Computed values

otavite (CdCO$_{3}$), under biaxial strain of -3.6% in the (10$\bar{1}$0) plane by DFT (PBE) → ε(0) 10.9